Compound; Space group; Case; Theory; Remark; Result
rubidium chromium selenide RbCrSe2; No. 164; -; rSCAN; -; "hole mass (harmonic mean over directions) 0.703 m_e; largest spin moment on one atom 3.205 μB"
As2OS2; No. 1; -; DFT (LDA); -; hole mass (harmonic mean over directions) 0.689 m_e
CuCo2As2O8; No. 2; -; r2SCAN+rVV10; doubtful; hole mass (harmonic mean over directions) 5.643 m_e
SrMg2P2O8; No. 147; -; DFT (PBEsol); doubtful; hole mass (harmonic mean over directions) 4.480 m_e
Mg2Ta2O7; P-1; -; TASK; doubtful; hole mass (harmonic mean over directions) 2.673 m_e
calcium magnesium sulfide Ca2MgS3; No. 164; -; r2SCAN+rVV10; -; hole mass (harmonic mean over directions) 0.550 m_e
Zn2HgIn3P3S3; No. 8; -; WC; -; hole mass (harmonic mean over directions) 0.187 m_e
CdGaNO; Pca21; -; DFT (LDA); -; hole mass (harmonic mean over directions) 0.976 m_e
Cs2AuBr7; I4/mmm; -; DFT (r2SCAN); doubtful; hole mass (harmonic mean over directions) 0.703 m_e
Sn2PbGe2STe4; No. 1; -; DFT (r2SCAN); doubtful; hole mass (harmonic mean over directions) 0.170 m_e
Cs2Rb2Ag2PAs; No. 6; -; DFT (r2SCAN); -; "hole mass (harmonic mean over directions) 1.605 m_e; energy of mixing from Cs4Ag2PAs and Rb4Ag2PAs in the Amm2 structure 1.965 meV/atom"
hafnium sulfide HfS2; No. 166; two-dimensional structure, N = 2 layers; r2SCAN+D3(BJ); -; hole mass (harmonic mean over directions) 0.270 m_e
Al2Se3; Cm; -; DFT (PBEsol); doubtful: it relaxed to a cell whose proportions differ from the given one's by over 8%; hole mass (harmonic mean over directions) 0.853 m_e
Zn4Se2STe; No. 121; -; PBEsol+D3(BJ)+U; -; hole mass (harmonic mean over directions) 0.323 m_e
Al3Ga2NP4; No. 1; -; DFT (PBEsol); doubtful; hole mass (harmonic mean over directions) 0.383 m_e
Ga3TeSeS; No. 8; -; DFT (LDA); -; hole mass (harmonic mean over directions) 0.252 m_e
Ge2AlTaO6; R3; -; vdW-DF-C09; -; hole mass (harmonic mean over directions) 0.578 m_e
trigonal K2SiH6; -; -; MS1; -; hole mass (harmonic mean over directions) 1.090 m_e
La2OS2; No. 36; -; r2SCAN+D4; -; hole mass (harmonic mean over directions) 1.365 m_e
MgSb2F8; C2/m; sheet, 2 layers; r2SCAN+D3(BJ); -; hole mass (harmonic mean over directions) 2.405 m_e
Bi2Sb2S3Se3; No. 26; two-dimensional structure, N = 2 layers; HISS; doubtful; hole mass (harmonic mean over directions) 1.376 m_e
LiYPo2; No. 166; -; DFT (r2SCAN); -; hole mass (harmonic mean over directions) 0.297 m_e
strontium tantalum oxide Sr5Ta4O15; No. 164; -; GAM; -; hole mass (harmonic mean over directions) 1.542 m_e
Sr3CoC3P2N; Pm; -; DFT (r2SCAN); doubtful; hole mass (harmonic mean over directions) 0.744 m_e